compound	symmetry	case	theory	remark	result
ordered GaP0.25As0.25Sb0.5	I-42m, #121	on the lattice of In4PAsSb2	r2SCAN	-	nearest-neighbor distance averaged over all atoms 2.684 Å; average distance from the Ga site to its 4 nearest neighbors 2.722 Å
ordered ZnS0.5Se0.5	Cm, #8	+1% uniaxial strain along [100], other dimensions held	r2SCAN	-	nearest-neighbor distance averaged over all atoms 2.374 Å; shortest S–X distance (X in the first shell) 2.337 Å; d_max from S to its first coordination shell 2.375 Å
Ca3FeRuO8	R3m, #160	on the lattice of Ba3FeRuO8	r2SCAN	-	nearest-neighbor distance averaged over all atoms 1.921 Å; mean distance between the Ca site and its first-shell neighbors 2.852 Å
Sc2CuAlO5	P3m1, #156	on the lattice of Sc2CuGaO5	r2SCAN+rVV10	-	nearest-neighbor distance averaged over all atoms 2.012 Å; average distance from the Al site to its 3 nearest neighbors 1.923 Å
Rb2CoF4	I4/mmm	+2% uniaxial strain along [110], other dimensions held	r2SCAN	-	nearest-neighbor distance averaged over all atoms 2.264 Å; shortest Rb–X distance (X in the first shell) 2.844 Å; d_max from Rb to its first coordination shell 2.979 Å
Ti5Cr3C2N2	C2, #5	on the lattice of Ti5Mo3C2N2	r2SCAN	doubtful	nearest-neighbor distance averaged over all atoms 2.016 Å; average distance from the Cr site to its 3 nearest neighbors 2.054 Å
Sn4Se3Te	-	sheet, +0.75% biaxial strain in its plane	HSE06	-	nearest-neighbor distance averaged over all atoms 2.732 Å; thickness excluding van der Waals radii 2.950 Å; shortest Te–X distance (X in the first shell) 2.903 Å; d_max from Te to its first coordination shell 3.447 Å
Ba2Ag4InGe3	P-4m2	on the lattice of Ba2Ag4InSn3	r2SCAN	-	nearest-neighbor distance averaged over all atoms 2.976 Å; mean distance between the Ge site and its first-shell neighbors 2.813 Å
Al4NP2As	Pm, #6	on the lattice of Ga4NP2As	PBEsol	-	nearest-neighbor distance averaged over all atoms 2.161 Å
NaGaS2	I-42d, #122	on the lattice of AgGaS2	PBEsol	-	nearest-neighbor distance averaged over all atoms 2.319 Å; average distance from the Na site to its 4 nearest neighbors 2.564 Å
AgTe2O5	C2/c	on the lattice of AgSe2O5	r2SCAN+D3(BJ)	-	nearest-neighbor distance averaged over all atoms 1.921 Å; average distance from the Te site to its 3 nearest neighbors 1.904 Å
yttrium bismuthide	Pm-3m, #221	on the lattice of ScBi	r2SCAN	-	nearest-neighbor distance averaged over all atoms 3.217 Å; average distance from the Y site to its 8 nearest neighbors 3.217 Å
scheelite-type hafnium germanate	-	+4.5% shear strain between [110] and [001]	HSE06	doubtful: two programs disagree under PBEsol	nearest-neighbor distance averaged over all atoms 1.823 Å; shortest O–X distance (X in the first shell) 1.765 Å; d_max from O to its first coordination shell 1.768 Å
HfCoNiSi3	R3m, #160	+1.5% biaxial strain in the (0001) plane, other dimensions held	r2SCAN	-	nearest-neighbor distance averaged over all atoms 2.366 Å; shortest Co–X distance (X in the first shell) 2.352 Å; d_max from Co to its first coordination shell 2.553 Å
Mg4PbP2Sb2	P4/mmm	on the lattice of Mg4PbP2As2	r2SCAN	-	nearest-neighbor distance averaged over all atoms 2.609 Å; mean distance between the Sb site and its first-shell neighbors 2.943 Å
NbCoGa	P-62m	on the lattice of NbCoSn	PBEsol	-	nearest-neighbor distance averaged over all atoms 2.575 Å; average distance from the Ga site to its 12 nearest neighbors 2.832 Å